{"compound": "InGaPAs", "space_group": "R3m", "system": "(11-20) surface, 8.1 Å film", "method": "PET-OMat-S (machine-learned potential)", "surface energy [J/m²]": 0.44}
{"compound": "C54-titanium disilicide(001) surface", "system": "10.6 Å film", "method": "DFT-PBEsol", "remark": "doubtful: it includes the strain energy of another functional's geometry", "surface energy [J/m²]": 2.12}
{"compound": "ordered Ta0.6Nb0.4(001) surface", "space_group": "C2/m", "system": "10.3 Å film", "method": "MACE-MPA-0 (machine-learned potential)", "surface energy [J/m²]": 2.26}
{"compound": "ordered W0.5Mo0.5B2(11-20) surface", "space_group": "R3m", "system": "6.0 Å film", "method": "PET-MAD-S 1.6 (machine-learned potential)", "surface energy [J/m²]": 2.95}
{"compound": "wurtzite cadmium sulfide(10-10) surface", "system": "14.3 Å film", "method": "DFT-PBE", "remark": "doubtful: it includes the strain energy of another functional's geometry", "surface energy [J/m²]": 0.32}
{"compound": "B2 MgSc", "space_group": "Pm-3m", "system": "(110) surface, 15.1 Å film", "method": "MACE-MPA-0 (machine-learned potential)", "surface energy [J/m²]": 0.97}
{"compound": "ordered Sn0.5Ge0.5O2(001) surface", "space_group": "I4_1/a", "system": "10.7 Å film", "method": "rigid-ion Morse (force field)", "surface energy [J/m²]": 0.82}
{"compound": "HfPtSi2(010) surface", "space_group": "Pmc2_1", "system": "20.4 Å film", "method": "DFT (LDA)", "remark": "doubtful: it includes the strain energy of another functional's geometry", "surface energy [J/m²]": 2.76}